N vacancy close to the GaN(0001)/Al2O3 interface (0.9 Å into the GaN from interface 2, the N face, (000-1), of GaN against Al2O3) was studied in HISS (remark: one site in one model; one charge is only metastable; the same calculation in HSE06 missed its lab check), where its transition level above valence band of GaN (+1/0) equals 4.30 eV and its transition level above valence band of GaN (0/-1) equals 4.37 eV. Within r2SCAN, an N vacancy near the interface of SiO2 on GaN(1-100) (1.7 Å into the GaN from interface 1, at a site bonded to 4 Ga) (remark: one site in one model; one charge is only metastable; the defect moves or rebonds away from this site; its rebonding leaves an atom further out short of a bond; the same calculation in HSE06 missed its lab check) is found to have a transition level above valence band of GaN (+2/+1) of -0.24 eV. an H interstitial defect near the Si3N4–GaN(1-100) interface (5.8 Å into the GaN from interface 2, bonded to 1 Ga + 1 N at charge +1, bonded to 3 Ga at charge -1) was studied in TASK (remark: one site in one model; the same calculation in HSE06 missed its lab check), where its transition level above valence band of GaN (+1/-1) equals 2.36 eV. a vacancy on the Ga site near the interface of Al2SiO5 and GaN (0001) (6.1 Å into the GaN from interface 1, the Ga face, (0001), of GaN against Al2SiO5, at a site bonded to 4 N) was studied in TASK (remark: one site in one model; a metastable level in HSE06; the defect moves or rebonds away from this site; a broken-symmetry spin state; the same calculation in HSE06 missed its lab check), where its transition level above valence band of GaN (+2/+1) equals 0.58 eV.